Calculated properties

At the r2SCAN level, SrCa₂Au₂ in Cmc2₁ shows a L* of 87, a redness (a*) of -4, a CIELAB b* (+ yellow, − blue) of 10 and a CIELAB chroma C* of 11.

According to r2SCAN, Y₂Ga₃ in Fdd2 has a L* of 79, a redness (a*) of -1, a CIELAB b* (+ yellow, − blue) of 6 and a CIELAB chroma C* of 6.

According to r2SCAN, NiIr5S8 in F-43m has a L* of 66, a redness (a*) of 1, a CIELAB b* (+ yellow, − blue) of -11 and a CIELAB chroma C* of 11.

At the r2SCAN level, MgCoAl5 in P4/mmm shows a L* of 84, a redness (a*) of 1, a CIELAB b* (+ yellow, − blue) of 3 and a CIELAB chroma C* of 3.

At the r2SCAN level, La2Ni2SbP in P-6m2 shows a L* of 72, a redness (a*) of 1, a CIELAB b* (+ yellow, − blue) of 9 and a CIELAB chroma C* of 9.

According to r2SCAN, Zr₃Pd₇Si₄ in C2/m has a L* of 78, a redness (a*) of -2, a CIELAB b* (+ yellow, − blue) of 3 and a CIELAB chroma C* of 4.

According to r2SCAN, ZrInAl in I4₁/amd has a L* of 77, a redness (a*) of -2, a CIELAB b* (+ yellow, − blue) of 2 and a CIELAB chroma C* of 3.

According to r2SCAN, Sr₄Mg₃Ag in P4/mmm has a L* of 78, a redness (a*) of -6, a CIELAB b* (+ yellow, − blue) of -6 and a CIELAB chroma C* of 8.

According to r2SCAN, Y₂InN in P6₃/mmc has a L* of 76, a redness (a*) of 1, a CIELAB b* (+ yellow, − blue) of 5 and a CIELAB chroma C* of 5.

At the r2SCAN level, Mg2Rh5ZnAs2 in P4/mbm shows a L* of 78, a redness (a*) of -1, a CIELAB b* (+ yellow, − blue) of 7 and a CIELAB chroma C* of 7.

According to r2SCAN, YZr₂Cu₄Ge₄ in Immm has a L* of 76, a redness (a*) of 0.00, a CIELAB b* (+ yellow, − blue) of 1 and a CIELAB chroma C* of 1.

According to r2SCAN, ScMgNiRu in F-43m has a L* of 76, a redness (a*) of 5, a CIELAB b* (+ yellow, − blue) of 8 and a CIELAB chroma C* of 9.